DFT results

formula & space group & system & method & result \\
\hline
HfZrTiN$_3$ & P3m1, No. 156 & (0001) plane strained biaxially by +3% & PBE & density of states within about 0.2 eV of the Fermi level 0.352 states/eV per atom \\
ordered Hf$_{0.2}$Ti$_{0.8}$N & Immm, No. 71 & P = 4 GPa & optB88-vdW & density of states within about 0.2 eV of the Fermi level 0.419 states/eV per atom \\
SrNb$_2$C$_2$ & P2/m, No. 10 & (010) plane strained biaxially by -1% & PBEsol & density of states within about 0.2 eV of the Fermi level 0.516 states/eV per atom; energy relative to the unstrained cell 2.881 meV/atom; mean in-plane stress, positive in tension -2.797 GPa \\
Sr$_5$Zn$_4$Al & P4/mmm, No. 123 & - & r²SCAN & density of states within about 0.2 eV of the Fermi level 0.638 states/eV per atom \\